Simulation summary

single Rh atom on free-standing monolayer 1H-MoS₂ with a V_MoS3 vacancy complex (one Mo and three neighbouring S, cut from the upper face), where it lands from below by r2SCAN+rVV10 => Bader partial charge of rhodium 0.01 e, Hirshfeld moment on Rh 0.33 μ_B, net magnetic moment (spin) 3 μ_B, nearest-neighbour Rh–S distance 2.27 Å, nearest-neighbour Rh–Mo distance 2.89 Å